When diffusion of the pair of substitutional B and a vacancy on Si sites along the (110) twin boundary in MnP-type NiSi is calculated with r2SCAN (remark: not checked against measurements), the segregation energy relative to the same defect in bulk NiSi (negative = favourable) is -1.00 eV.